{"compound": "NdMgHg", "space_group": "P-62m, #189", "method": "DFT (r2SCAN)", "lowest antisite pair formation energy [eV]": 0.87}
{"compound": "MnNi₃Ge₂", "space_group": "P2₁/m, #11", "system": "elements: metals", "method": "DFT (r2SCAN)", "lowest antisite pair formation energy [eV]": 0.42}
{"compound": "Y6BiSe3", "space_group": "P21/m", "method": "DFT (r2SCAN)", "lowest antisite pair formation energy [eV]": 3.59}
{"compound": "Zr₂CoNi", "space_group": "Amm2, #38", "method": "DFT (r2SCAN)", "lowest antisite pair formation energy [eV]": 0.11}
{"compound": "NaLaSn", "space_group": "P6₃/mmc, #194", "system": "elements: metals", "method": "r2SCANh", "lowest antisite pair formation energy [eV]": 1.47}
{"compound": "τ-boride Ni₂₁Sn₂B₆", "method": "DFT (r2SCAN)", "lowest antisite pair formation energy [eV]": 1.59}
{"compound": "Ag2CdSiS4", "space_group": "Pc", "system": "elements: metals", "method": "DFT (r2SCAN)", "lowest antisite pair formation energy [eV]": 0.23}
{"compound": "Li₃NdSe₃", "space_group": "R-3, #148", "method": "DFT (r2SCAN)", "lowest antisite pair formation energy [eV]": 1.79}
{"compound": "Cu2BeSiS4", "space_group": "I-4", "system": "elements: metals", "method": "hybrid DFT (HSE06)", "lowest antisite pair formation energy [eV]": 0.70}
{"compound": "La2Co2Te", "space_group": "P63/mmc", "method": "DFT (r2SCAN)", "lowest antisite pair formation energy [eV]": 2.47}
{"compound": "Zr₂Ir", "space_group": "I4/mcm, #140", "system": "elements: metals", "method": "DFT (PBEsol)", "lowest antisite pair formation energy [eV]": 2.49}
{"compound": "NaMnGe", "space_group": "P4/nmm, #129", "method": "DFT (r2SCAN)", "lowest antisite pair formation energy [eV]": 1.91}